formula & space group & system & experiment & method & remark & result \\
\hline
CH$_6$F$_6$N$_3$Sb & R$\bar{3}$m, rhombohedral & - & - & DFT-LDA & - & calculated smallest direct gap 2.717 eV \\
Ni$_5$PdAl$_2$ & I4/mmm, tetragonal & - & - & DFT (PBEsol) & - & magnetic moment 0.17 μB/atom \\
Ba$_2$Mg$_6$In & P$\bar{3}$m1, trigonal & - & - & PET-OMat-S (machine-learned potential) & without LO-TO splitting & highest zone-center phonon 226 cm-1 \\
RhPdNi2Ge2 & P4mm & - & - & OFR2 & doubtful: it includes the strain energy of another functional's geometry & formation energy -0.43 eV/atom \\
InCuO & Cmme & - & - & PBEsol+D3(BJ) & - & calculated band gap 0.00 eV \\
YScAlIn$_3$Te$_6$ & C2, monoclinic & 53% unlike-species pairs, C2 ordering & - & DFT (PBEsol) & - & density of states within about 0.4 eV of the Fermi level 0.384 states/eV per atom; energy relative to the C2 order with 40% unlike pairs 39.93 meV/atom \\
In3AsSb2 & P-3m1 & P3m1 order with 33% unlike pairs & - & MS-PBEl & doubtful: it includes the strain energy of another functional's geometry & formation energy -0.01 eV/atom \\
Mg$_6$LaSc & P4/mmm, tetragonal & - & - & M06-SX & - & calculated band gap 0.00 eV \\
GaB$_2$NAs$_2$ & P3m1, trigonal & - & - & HSE06 hybrid DFT & - & calculated smallest direct gap 0.827 eV; shear modulus (Hill average) 121.0 GPa; Young's modulus (Hill average) 286.0 GPa; elastic constant C11 335.2 GPa; elastic constant C12 61.29 GPa; elastic constant C13 47.47 GPa \\
MgAu2CoC & P4/mmm & - & - & r2SCAN meta-GGA & - & volume 14.5 Å³/atom \\
Nb$_4$Fe$_2$NiPtSn$_4$ & I$\bar{4}$, tetragonal & - & - & r2SCAN meta-GGA & - & formation energy -0.29 eV/atom \\
CsTiSe2 & C2/c & -1% biaxial strain in the (100) plane & - & r2SCAN meta-GGA & doubtful & hole mass (harmonic mean over directions) 4.077 m_e \\
Hf$_4$Se$_7$Te & P3m1, trigonal & - & - & DFT-LDA & - & formation energy -1.26 eV/atom \\
RuCuZn$_2$ & P4$_2$/mmc, tetragonal & - & - & rMS-RPBEl & doubtful: it includes the strain energy of another functional's geometry & energy relative to the Fm-3m order -12.49 meV/atom \\
YScTe4 & C2/c & - & - & DFT (PBEsol) & - & formation energy -1.12 eV/atom \\
Cd$_2$AlIn$_3$Se$_8$ & R$\bar{3}$m, rhombohedral & - & - & HSE06 hybrid DFT & - & formation energy -0.72 eV/atom \\
Sn$_3$Si & Imm2, orthorhombic & pressurized to 0.5 GPa & - & DFT (PBEsol) & - & volume 30.2 Å³/atom \\
Hf$_4$Ru$_3$Co & Pmmm, orthorhombic & +1% isotropic strain within the (001) plane & - & PET-OMat-S (machine-learned potential) & - & energy relative to the unstrained cell 3.161 meV/atom; mean in-plane stress, positive in tension 2.964 GPa \\
Al$_3$Mo$_2$Cu & P4/mmm, tetragonal & - & - & r²SCAN-L & - & density of states within about 0.2 eV of the Fermi level 0.542 states/eV per atom \\
CmPd$_3$ & Pm$\bar{3}$m, cubic & ε = +3% along [110], all other strain components zero & - & HSE06 hybrid DFT & - & magnetic moment 0.00 μB/atom \\
NbTe$_4$ & P4/mcc, tetragonal & uniaxially strained by +0.75% along [001] & unstrained NbTe4 (P4/mcc): band gap = 0 eV (metallic, no gap) & HSEsol & - & calculated band gap 0.00 eV \\
Na$_6$AsPS$_8$ & Pm, monoclinic & uniaxially strained by -2% along [001] & - & r2SCAN meta-GGA & - & volume 26.1 Å³/atom \\
InAlWO6 & P-31c, trigonal & ε_biax = -2.4% in the (11-20) plane & - & r2SCAN meta-GGA & doubtful & hole mass (harmonic mean over directions) 1.631 m_e \\
Ti$_2$Al$_7$ & Fmmm, orthorhombic & - & - & DFT (PBEsol) & - & density of states within about 0.2 eV of the Fermi level 0.519 states/eV per atom; shear modulus (Hill average) 56.67 GPa; Young's modulus (Hill average) 143.9 GPa; Poisson's ratio (Hill average) 0.270; longitudinal speed of sound in a polycrystal 7.363 km/s; transverse speed of sound in a polycrystal 4.136 km/s \\
NbSiC2 & P3m1 & - & - & SevenNet-l3i5 (machine-learned potential) & - & volume 12.4 Å³/atom \\
La$_2$STeH$_2$ & P$\bar{3}$m1, trigonal & uniaxially strained by +3% along [1$\bar{1}$00] & - & PBEsol+D3(BJ) & - & calculated smallest direct gap 1.688 eV \\
TiVAl & I4mm & - & - & MACE-MPA-0 (machine-learned potential) & - & elastic constant C44 82.06 GPa; Poisson's ratio (Hill average) 0.335 \\
MnFe$_2$Al$_3$ & Cmmm, orthorhombic & - & - & DFT (PBEsol) & - & lattice constant a 4.019 Å; lattice constant b 12.15 Å; lattice constant c 2.919 Å; density 5.770 g/cm³; mean distance to the nearest neighbour 2.460 Å; shortest distance from Mn to its first shell of neighbours 2.484 Å \\
NaRbLa$_2$O$_4$ & P$\bar{6}$m2, hexagonal & - & - & r2SCAN meta-GGA & - & formation energy -2.87 eV/atom \\
Ni$_7$Cu$_2$ & C2/m, monoclinic & - & - & MACE-MPA-0 (machine-learned potential) & - & bulk modulus 183 GPa \\
CaLaAuGa & F$\bar{4}$3m, cubic & - & - & r2SCAN meta-GGA & - & density of states within about 0.4 eV of the Fermi level 0.595 states/eV per atom \\
MnPdSeS$_3$ & Cm, monoclinic & - & - & rev-vdW-DF2 & - & largest spin moment on one atom 2.627 μB \\